Formula & Space group & System & Method & Shortest F-Ru interatomic distance [angstrom] & off-centre shift of fluorine relative to its lattice site [angstrom] \\
\hline
Ru & P63/mmc & Ti-F pair (Ti on Ru's site and F off-centre on a vacant Ru site), 96-site supercell, 1.98 Å apart, on lattice sites 2.65 Å apart, sharing 2 host neighbours, F beside 2 Ru & DFT (r2SCAN) & 2.14 & 0.87 \\